B₂NdOs₂ (#70) / PBEsol, quasi-harmonic to first order / average linear thermal expansion coefficient at 300 K (PBEsol): 4.3 ppm/°C / PBEsol mean coefficient of linear thermal expansion (CLTE) between 300 and 1000 K: 5.2 ppm/°C / mode-averaged Grüneisen parameter at 300 K calculated with the PBEsol functional: 1.16
Th3P4-type La₃S₄ / PBEsol, quasi-harmonic to first order / average linear thermal expansion coefficient at 300 K (PBEsol): 14.1 ppm/°C / PBEsol mean coefficient of linear thermal expansion (CLTE) between 300 and 1000 K: 14.8 ppm/°C / mode-averaged Grüneisen parameter at 300 K calculated with the PBEsol functional: 2.01 / PBEsol thermal pressure coefficient at 300 K: 3.48 MPa/K [experimental value: linear thermal expansion coefficient 11.4 10⁻⁶/K, Grüneisen parameter 2 (high-temperature value)]
Br₁₂Li₄MnZr₂ (#65) / PBEsol, quasi-harmonic to first order / average linear thermal expansion coefficient at 300 K (PBEsol): 36.6 ppm/°C / mode-averaged Grüneisen parameter at 300 K calculated with the PBEsol functional: 1.22 / PBEsol thermal pressure coefficient at 300 K: 1.92 MPa/K
BiPbTl₃ (#107) / PBEsol, quasi-harmonic to first order / average linear thermal expansion coefficient at 300 K (PBEsol): 26.6 ppm/°C / mode-averaged Grüneisen parameter at 300 K calculated with the PBEsol functional: 2.16 / PBEsol thermal pressure coefficient at 300 K: 3.04 MPa/K
AsNiP₂Si₂ (#44) / PBEsol, quasi-harmonic to first order / average linear thermal expansion coefficient at 300 K (PBEsol): 3.7 ppm/°C / PBEsol mean coefficient of linear thermal expansion (CLTE) between 300 and 1000 K: 4.9 ppm/°C / mode-averaged Grüneisen parameter at 300 K calculated with the PBEsol functional: 0.58 / PBEsol thermal pressure coefficient at 300 K: 1.15 MPa/K
Ge₂PtTh₂ (#186) / PBEsol, quasi-harmonic to first order / average linear thermal expansion coefficient at 300 K (PBEsol): 9.6 ppm/°C / PBEsol mean coefficient of linear thermal expansion (CLTE) between 300 and 1000 K: 10.0 ppm/°C / mode-averaged Grüneisen parameter at 300 K calculated with the PBEsol functional: 1.81
GeLaRhSi (#63) / PBEsol, quasi-harmonic to first order / average linear thermal expansion coefficient at 300 K (PBEsol): 8.9 ppm/°C / PBEsol mean coefficient of linear thermal expansion (CLTE) between 300 and 1000 K: 9.4 ppm/°C / mode-averaged Grüneisen parameter at 300 K calculated with the PBEsol functional: 1.51
Ge₂Y₂Zn (#127) / PBEsol, quasi-harmonic to first order / average linear thermal expansion coefficient at 300 K (PBEsol): 14.9 ppm/°C / PBEsol mean coefficient of linear thermal expansion (CLTE) between 300 and 1000 K: 15.3 ppm/°C / mode-averaged Grüneisen parameter at 300 K calculated with the PBEsol functional: 1.88 / PBEsol thermal pressure coefficient at 300 K: 3.67 MPa/K